Computed values

| compound | case | method | remark | isotropic ¹⁷⁷Hf hyperfine coupling a [MHz] | axial ¹⁷⁷Hf hyperfine coupling b (A∥ = a + 2b) [MHz] |
|---|---|---|---|---|---|
| monoclinic HfO2 | point defect Be_Hf, charge -1, spin 1/2, about C1 symmetry, nucleus: Hf with 7 O at 2.02 to 2.25 Å, 4.23 Å from the atom with the most spin | HSE06 | this charge is never the stable one; the isotropic part lacks core polarization | 30.3 | 4.96 |